Calculated properties

Task: estimate the r²SCAN on HSE06 geometries result for Ti on Hf's site next to a vacancy of O in HfO2 (space group Pca21) (charge -2, spin 1, on the O site with 4 Hf at a mean 2.18 Å, about C1 symmetry, nucleus: Hf with 6 O at 2.06 to 2.32 Å, 3.32 Å from the atom with the most spin) (remark: hardly checked against measurements for such a metal; the electron may be partly the host's own; the isotropic part lacks core polarization).
Answer: isotropic ¹⁷⁷Hf hyperfine coupling a -6.84 MHz and axial ¹⁷⁷Hf hyperfine coupling b (A∥ = a + 2b) 0.46 MHz